Computed values

crystal; space group; system; theory; remark; result
the gas-phase silylation Ti(N(CH3)2)2Cl2 + Si2H6 → Ti(N(CH3)2)(SiH3)Cl2 + SiH3N(CH3)2; -; -; ωB97X-D3(BJ); -; "r(Ti–N) of the reacting bond in the first reactant 1.84 Å; Mayer bond order (MBO) of the reactive Ti–N bond in the first reactant 1.15; Hirshfeld charge of Ti in the first reactant 0.45 e; reacting Si–Si bond distance in reactant 2 2.33 Å; MBO of the reacting Si–Si bond in reactant 2 0.95; Si Hirshfeld charge (reaction site, second reactant) 0.2 e"
an extra Zr atom in amorphous Si3N4; -; charge 0, mean over cells; DD-PBE0 on r²SCAN geometries; "not checked against measurements; a learned potential made the glass; an electronic state is unsure; the guest binds to a flaw of the glass in some cells; a lower path may be missing"; migration energy barrier to a distance of 10 Å, referenced to the lowest site 5.43 eV
bare anatase-phase TiO2 (101) substrate; -; C atom (bonded to 2 H, C and S) of intact adsorbed BuSH, areal coverage of 0.86 per square nanometer; HSE06 ΔSCF on r²SCAN+rVV10 geometries; not checked against measurements; core-level C 1s binding-energy shift (relative to C bonded to 2 H, C and S in gaseous BuSH) -0.33 eV
zircon-type HfSiO4; -; Sc atom occupying a Hf lattice site, charge +1, spin 1, about C1 symmetry, nucleus: O with 1 Si at 1.60 Å, 1 Hf at 2.19 Å and 1 Sc at 2.29 Å, 2.73 Å from the atom with the most spin; r²SCAN on HSE06 geometries; "a lower, rearranged state exists; the sign means little, as η is near 1"; ¹⁷O quadrupolar coupling constant C_Q 2.69 MHz
monoclinic ZnGaInO4; P2/m; Mg atom occupying a Zn lattice site complexed with a W atom occupying an In lattice site, Ga and Zn ordered in rows, charge +2, spin 1/2, on the In site with 6 O at a mean 2.19 Å, about C1 symmetry, nucleus: Mg with 5 O at 1.95 to 2.18 Å, part of the defect, 3.6 Å from the atom with the most spin; PBEsol on HSE06 geometries; sensitive to the k-mesh; "e²qQ/h for ²⁵Mg 5.29 MHz; N↑ − N↓ in the atom's Voronoi cell 0.000 electrons"
wurtzite BeO; P63mc; F on O's site next to F on O's site, in its lowest form at each charge; HSE06; "the pair may not be bound; not checked against measurements"; "transition level (2+/0) above E_v 6.75 eV; dε(+2/0)/dP, referenced to the VBM 10 meV/GPa; pressure coefficient of the depth of the (+2/0) charge transition level below the conduction band edge 40 meV/GPa"
reaction Al(CH3)2Cl* → Al(CH3)Cl* + CH3* on Al/Sc-terminated Al3Sc(111) precovered with 5.2 I per nm²; -; supercell area of 1.16 nm²; harmonic transition-state theory on RPBE//rev-vdW-DF2; "the layer rearranges into a higher form than its reference, and a lower one may exist; may be too fast, as any rise to the separated fragments isn't counted; the reactant is unbound in this method, so this means little"; "decadic logarithm of the forward rate coefficient in s⁻¹ at 200 °C -2.5; decadic logarithm of the forward rate coefficient in s⁻¹ at 300 °C 0.0; decadic logarithm of the forward rate coefficient in s⁻¹ at 400 °C 1.7"
a bilayer of PtSSe (Se-Pt-S from the bottom) on PtSe2 in AbC BcA stacking; -; sites lettered from the bottom, anions in capitals, strained to a common lattice; HSE06 on r²SCAN+rVV10 geometries; not checked against measurements; calculated E_gap 1.56 eV
adsorbate-free In2O3(111) in the bixbyite structure; -; "F atom (in FXe; bonded to Xe) of reacted XeF2 (split into FXe (on O) and F (on In)), areal coverage of 0.56 per square nanometer"; r²SCAN on r²SCAN+rVV10 geometries; "other products may be lower; less sure, as electrons probably drifted into a level that the hole pulls down; a charge-transfer final state, so the main line may lie higher"; "Bader charge on F in the core-hole state, including the charge of the hole 0.02 e; extra electrons in the adsorbate's Bader volumes with the core hole relative to the ground state (overestimate of charge transfer) 0.48"
Cl substituting for Si at the (101) twin boundary in C54 TiSi2; -; solute loading 1.24 atoms nm⁻², a the shortest axis, c the longest; LAK + Landauer transport; "the same calculation in r2SCAN missed its lab check on pure metals' clean boundaries; the solute hardly binds there; the solute's site lies off the boundary plane; may not be converged"; "solute-induced increase in specific grain boundary resistance 0.147 fΩ m²; specific resistance 1.11 fΩ m²; mean reflection coefficient for electrons 41.8 %; Landauer conductance per unit cross-sectional area 0.3762 ×10¹⁵ S/m²"
amorphous In-Ga-Zn oxide (In:Ga:Zn = 2:1:2); -; Ga atom (bonded to 4 O at 1.82 to 1.86 Å) (the lower in coupling of 2 such), defect-free, quenched sample 5; r²SCAN; "such values missed their lab check; a learned potential made the glass"; "nuclear quadrupole coupling constant C_Q of ⁷¹Ga -5.8 MHz; EFG tensor asymmetry 0.20"
monoclinic HfO2(001) hydroxylated to 7.6 bridged OH groups/nm²; -; "surface Hf atom (bonded to 6 O, and to O of the adsorbate; 1.1 Å below the adsorbate-free surface's top heavy atom) beside intact adsorbed MoO2Cl2, areal coverage of 0.95 per square nanometer"; r²SCAN ΔSCF on r²SCAN+rVV10 geometries; "its lab check passed, but had no case like this; less sure for a transition metal in a compound"; "ΔBE(Hf 4f7/2) vs. the substrate peak 0.38 eV; initial-state contribution to the Hf 4f7/2 core-level shift relative to the substrate peak 0.27 eV; ΔBE_final(Hf 4f7/2) vs. substrate peak 0.11 eV"
Si0.5Ge0.5(100) p(2×2) buckled-dimer surface with 9.8 O atoms nm⁻² adsorbed on the initially clean surface; -; reaction O(g) → O(surface), 1.23 nm² supercell; r²SCAN+rVV10; "this method missed its lab check on metals; a rebuilt layer, which a real surface needn't reach; one random arrangement of the alloy"; cumulative average reaction energy up to this coverage, starting from zero -7.04 eV
amorphous In-Zn mixed oxide with a molar In-to-Zn ratio of 1:2; -; O atom (of those within 4 Å) whose 1s level changes most at an O vacancy (charge +2); r²SCAN with half a core hole; "such values missed their lab check; a learned potential made the glass; some sites aren't minima in HSE06; some sites include a lasting rearrangement of the glass"; "normalized first moment of the O K-edge XAS (528 to 548 eV, 1 eV broadening, aligned to the measured ZnO peak), averaged across the 3 sites with bonds to 2 In and 1 Zn 538.49 eV; normalized first moment of the O K-edge XAS (528 to 548 eV, 1 eV broadening, aligned to the measured ZnO peak), averaged across the 8 sites with bonds to 2 In and 2 Zn 538.44 eV; normalized first moment of the O K-edge XAS (528 to 548 eV, 1 eV broadening, aligned to the measured ZnO peak), averaged across the 10 sites with bonds to 1 In and 3 Zn 538.53 eV; O K-edge XAS centroid (528–548 eV, 1 eV broadening, calibrated to the measured ZnO peak, averaged over the 5 O sites bonded to 4 Zn) 538.66 eV; ΔE_onset at the O K absorption edge (same atom, with defect minus without), mean over 31 sites -0.22 eV; O K-edge absorption onset shift relative to the same atom without the defect, minimum over 31 sites -0.84 eV"
alpha-Al2O3; R-3c; As atom occupying an O lattice site, spin state with total moment 1 μB for defect charge +4 and 0 μB for defect charge +3; HISS; "it has rearranged away from the named sites; an unsure charge correction; such values missed their lab check"; "E_em for electron capture at q = +4 (vertical, if radiative) 4.07 eV; vertical photoionisation energy for electron release from charge state +3 7.52 eV; vertical emission energy for recombination of a valence band hole with the defect in charge state +3 1.93 eV; vertical optical ionization energy, hole to the valence band, initial charge state +4 5.38 eV"
bare Al(111); -; "F atom (bonded to C; F-C 1.34 Å; one of 2 alike) of intact adsorbed hexafluorobutadiene, coverage 0.91 per nm²"; RPBE ΔSCF on r²SCAN+rVV10 geometries; "its lab check passed, but had no case like this; at best metastable, as a reacted form is lower"; F 1s binding energy (referenced to the Fermi level, calibrated to one measured line) 686.81 eV
CF2 adsorbate on α-quartz SiO2(10-10), vicinal silanol density 7.6 nm⁻²; -; 0.76 intact molecules per nm²; HSE06-D3//r²SCAN+rVV10; "the same calculation in r2SCAN+rVV10 missed its lab check; at best metastable, as a reacted form is lower in r2SCAN+rVV10"; adsorption energy (negative if bound) -0.41 eV
bare Ag(111); -; ordered monolayer of the amine C12H27N (R-NH2 → RNH2*, R = dodecyl); rev-vdW-DF2; "not checked against measurements; a small difference, which magnifies errors"; ΔE_rxn per additional molecule for a coverage change from 3.97 to 4.63 nm⁻² (exothermic if negative) -1.2 eV
short-circuited Pt/BaTiO3/Pt heterostructure (tetragonal P4mm film, all layers (001)-oriented); -; 17 cation planes thick, ending in BaO, fcc Pt strained to fit the film, abrupt single-domain model, with Sr in place of all the outermost cations at its top interface, polarized away from the top interface, at the interface that the polarization points toward; r²SCAN+rVV10; not checked against measurements; "N_contacts/A for Ba(film)–Pt(electrode) 31.8 per nm²; shortest distance from a film barium atom to an electrode platinum atom 3.17 Å; average length of interfacial contacts between Ba atoms of the film and Pt atoms of the electrode 4.00 Å"
Br-substituted 2H-MoTe2 (P63/mmc, 1% of Te replaced, N_Br = 2.6×10²⁰ cm⁻³); -; bulk vdW solid, neutral dopant array, undoped-host lattice parameters from r2SCAN+rVV10, site point group m, SOC off; r²SCAN on r²SCAN+rVV10 geometries; "not checked against measurements; another form is close in energy, and other methods may prefer it"; "v_doped/v_undoped (conduction band velocity, supercell folding corrected, at the filling level for one electron per dopant) 0.98; spectral weight retained by the unfolded CB at the energy that one electron per dopant would fill it to 94 %; contribution of bromine orbitals to the conduction band at the hypothetical Fermi surface for one electron per dopant 0.2 %; percentage contribution of the replaced atom to the undoped conduction band, at the level it would fill to if each dopant gave one electron 0.2 %"
Ru; P63/mmc; cleavage through a sheet of Cu on Ru sites in the (0001) plane, 15.79 Cu per nm² or 1 per primitive cell of the plane, neutral cell, cut between atomic planes 2.13 Å apart, with Cu on the relaxed surface after cleaving; r²SCAN; -; WF (of the face with Cu) 4.51 eV
the reactant complex of the gas-phase protolysis NiCp2 + CH3SH → Ni(CH3S)Cp + CpH; -; triplet; ωB97M-V//ωB97X-D3(BJ); not checked against measurements; enthalpy relative to the separated reactants at 298 K -9.6 kJ mol⁻¹
cubic BN (F-43m) with S at 1.56% of the N positions and a dopant density of 1.3 × 10²¹ /cm³; -; periodically repeated neutral dopants, lattice constants fixed at the undoped r2SCAN values, no SOC; TASK on r²SCAN geometries; not checked against measurements; "rigid-band Fermi level above the CBM of the pristine host at the same electron density 0.508 eV; DOS at the Fermi level in the rigid-band approximation (undoped host, same electron density) 4.1e+21 per eV per cm³"
amorphous multicomponent oxide with In, Ga and Zn cations in a mole ratio of 1:3:6; -; Ga atom (bonded to 5 O at 1.87 to 2.01 Å), melt-quench model no. 7, without defects; HSE06 on r²SCAN geometries; "such values missed their lab check; a learned potential made the glass"; nuclear quadrupole coupling constant C_Q of ⁷¹Ga -8.3 MHz